## NiCu (space group C2/m, monoclinic), (100) face, d$_{slab}$ = 12.1 Å
DFT-PBEsol results
net moment: 0.12 μB/atom

## Ba$_3$Sn$_2$RuO$_9$ (space group P$\bar{3}$m1, trigonal)
DFT-PBEsol results
net moment: 0.13 μB/atom

## FePt$_2$Ni (space group Pmm2, orthorhombic)
DFT-PBE results
net moment: 1.07 μB/atom

## GdY$_5$ (space group Pm, monoclinic)
DFT-r2SCAN results
net moment: 1.84 μB/atom

## Cr$_3$Fe$_4$ (space group C2/m, monoclinic)
DFT-PBEsol results
net moment: 1.12 μB/atom

## FeCo$_4$ (space group C2/m, monoclinic), (100) face, d$_{slab}$ = 7.1 Å
DFT-PBEsol results
net moment: 1.88 μB/atom

## ordered TiCl$_{1.5}$I$_{0.5}$Br (space group Pm, monoclinic)
PBE+D3(BJ) results
net moment: 0.03 μB/atom

## PbO-type iron telluride, freestanding sheet, 2 layers thick
DFT (LDA) results
net moment: 1.00 μB/atom

## Co$_9$Cu (space group Amm2, orthorhombic), (010) face, d$_{slab}$ = 12.5 Å
DFT-PBE results
net moment: 1.52 μB/atom

## MnSbS$_2$Br (space group C2/m, monoclinic), (010) face, d$_{slab}$ = 7.6 Å
DFT-PBEsol results
net moment: 1.00 μB/atom

## ordered Na$_{0.5}$Li$_{0.5}$CrF$_4$ (space group Immm, orthorhombic)
DFT-PBEsol results
net moment: 0.50 μB/atom

## gadolinium monoxide (space group F$\bar{4}$3m, cubic)
DFT-PBE results
remark: not the ground state
net moment: 3.79 μB/atom

## TiNbO4 (space group I-4m2)
DFT-PBE results
net moment: 0.12 μB/atom

## B2 CoFe (space group Pm-3m), (110) surface, 8.0 Å film
DFT-PBE results
net moment: 2.26 μB/atom

## NiIr$_3$ (space group Pm$\bar{3}$m, cubic)
DFT-PBEsol results
net moment: 0.36 μB/atom

## Ni$_3$Au$_2$ (space group R$\bar{3}$m, rhombohedral), (10$\bar{1}$1) face, d$_{slab}$ = 9.4 Å
DFT-PBEsol results
net moment: 0.33 μB/atom